Simulation summary

We ran scalar-relativistic r2SCAN on an isolated system of one neutral carbon atom and one neutral fluorine atom (lab energies for C on stationary F, classical scattering off the repulsive wall of the lowest electronic state found) (remark: not checked against measurements) and found that its stopping cross section due to elastic nuclear collisions at 163 eV is 90.8 eV Å², its stopping cross section due to elastic nuclear collisions at 490 eV is 153 eV Å², its stopping cross section due to elastic nuclear collisions at 1632 eV is 200 eV Å² and its stopping cross section due to elastic nuclear collisions at 4897 eV is 198 eV Å².
When an isolated system of one neutral ruthenium atom and one neutral tin atom (lab energies for Sn on stationary Ru, classical scattering off the repulsive wall of the lowest electronic state found) is calculated with scalar-relativistic r2SCAN (remark: not checked against measurements), the stopping cross section due to elastic nuclear collisions at 217 eV is 570 eV Å², the stopping cross section due to elastic nuclear collisions at 652 eV is 1100 eV Å², the stopping cross section due to elastic nuclear collisions at 2175 eV is 2040 eV Å² and the stopping cross section due to elastic nuclear collisions at 6524 eV is 3370 eV Å².
When an isolated pair of neutral C and Ni atoms (lowest electronic state found, classical scattering by the repulsive part of the potential, Ni striking C at rest, by laboratory energy) is calculated with scalar-relativistic r2SCAN (remark: not checked against measurements), the stopping cross section due to elastic nuclear collisions at 589 eV is 294 eV Å², the stopping cross section due to elastic nuclear collisions at 1766 eV is 526 eV Å², the stopping cross section due to elastic nuclear collisions at 5887 eV is 841 eV Å² and the stopping cross section due to elastic nuclear collisions at 17660 eV is 1040 eV Å².
When an isolated system of one neutral scandium atom and one neutral tin atom (lab energies for Sn on stationary Sc, classical scattering off the repulsive wall of the lowest electronic state found) is calculated with scalar-relativistic r2SCAN (remark: not checked against measurements), the stopping cross section due to elastic nuclear collisions at 364 eV is 674 eV Å², the stopping cross section due to elastic nuclear collisions at 1092 eV is 1200 eV Å², the stopping cross section due to elastic nuclear collisions at 3641 eV is 2070 eV Å² and the stopping cross section due to elastic nuclear collisions at 10922 eV is 3140 eV Å².
We ran scalar-relativistic r2SCAN on an isolated system of one neutral krypton atom and one neutral rhodium atom (lab energies for Kr on stationary Rh, classical scattering off the repulsive wall of the lowest electronic state found) (remark: not checked against measurements) and found that its stopping cross section due to elastic nuclear collisions at 181 eV is 415 eV Å², its stopping cross section due to elastic nuclear collisions at 544 eV is 806 eV Å², its stopping cross section due to elastic nuclear collisions at 1814 eV is 1500 eV Å² and its stopping cross section due to elastic nuclear collisions at 5443 eV is 2340 eV Å².
When an isolated pair of neutral Ni and Sn atoms (lowest electronic state found, classical scattering by the repulsive part of the potential, Ni striking Sn at rest, by laboratory energy) is calculated with scalar-relativistic r2SCAN (remark: not checked against measurements), the stopping cross section due to elastic nuclear collisions at 149 eV is 286 eV Å², the stopping cross section due to elastic nuclear collisions at 448 eV is 549 eV Å², the stopping cross section due to elastic nuclear collisions at 1494 eV is 988 eV Å² and the stopping cross section due to elastic nuclear collisions at 4483 eV is 1590 eV Å².
When an isolated system of one neutral manganese atom and one neutral palladium atom (lab energies for Pd on stationary Mn, classical scattering off the repulsive wall of the lowest electronic state found) is calculated with scalar-relativistic r2SCAN (remark: not checked against measurements), the stopping cross section due to elastic nuclear collisions at 294 eV is 508 eV Å², the stopping cross section due to elastic nuclear collisions at 881 eV is 964 eV Å², the stopping cross section due to elastic nuclear collisions at 2937 eV is 1810 eV Å² and the stopping cross section due to elastic nuclear collisions at 8811 eV is 2910 eV Å².
When an isolated system of one neutral titanium atom and one neutral hafnium atom (lab energies for Ti on stationary Hf, classical scattering off the repulsive wall of the lowest electronic state found) is calculated with scalar-relativistic r2SCAN (remark: not checked against measurements), the stopping cross section due to elastic nuclear collisions at 127 eV is 169 eV Å², the stopping cross section due to elastic nuclear collisions at 380 eV is 325 eV Å², the stopping cross section due to elastic nuclear collisions at 1268 eV is 615 eV Å² and the stopping cross section due to elastic nuclear collisions at 3805 eV is 986 eV Å².
We ran scalar-relativistic r2SCAN on an isolated system of one neutral carbon atom and one neutral tellurium atom (lab energies for Te on stationary C, classical scattering off the repulsive wall of the lowest electronic state found) (remark: not checked against measurements) and found that its stopping cross section due to elastic nuclear collisions at 1162 eV is 545 eV Å², its stopping cross section due to elastic nuclear collisions at 3487 eV is 917 eV Å², its stopping cross section due to elastic nuclear collisions at 11624 eV is 1450 eV Å² and its stopping cross section due to elastic nuclear collisions at 34871 eV is 1870 eV Å².
We ran scalar-relativistic r2SCAN on an isolated pair of neutral O and Xe atoms (lowest electronic state found, classical scattering by the repulsive part of the potential, Xe striking O at rest, by laboratory energy) (remark: not checked against measurements) and found that its stopping cross section due to elastic nuclear collisions at 921 eV is 568 eV Å², its stopping cross section due to elastic nuclear collisions at 2762 eV is 1030 eV Å², its stopping cross section due to elastic nuclear collisions at 9206 eV is 1660 eV Å² and its stopping cross section due to elastic nuclear collisions at 27619 eV is 2270 eV Å².
We ran scalar-relativistic r2SCAN on an isolated system of one neutral calcium atom and one neutral thallium atom (lab energies for Ca on stationary Tl, classical scattering off the repulsive wall of the lowest electronic state found) (remark: not checked against measurements) and found that its stopping cross section due to elastic nuclear collisions at 120 eV is 160 eV Å², its stopping cross section due to elastic nuclear collisions at 359 eV is 290 eV Å², its stopping cross section due to elastic nuclear collisions at 1196 eV is 522 eV Å² and its stopping cross section due to elastic nuclear collisions at 3588 eV is 818 eV Å².
When an isolated system of one neutral oxygen atom and one neutral sulfur atom (lab energies for S on stationary O, classical scattering off the repulsive wall of the lowest electronic state found) is calculated with scalar-relativistic r2SCAN (remark: not checked against measurements), the stopping cross section due to elastic nuclear collisions at 300 eV is 265 eV Å², the stopping cross section due to elastic nuclear collisions at 901 eV is 467 eV Å², the stopping cross section due to elastic nuclear collisions at 3004 eV is 645 eV Å² and the stopping cross section due to elastic nuclear collisions at 9012 eV is 768 eV Å².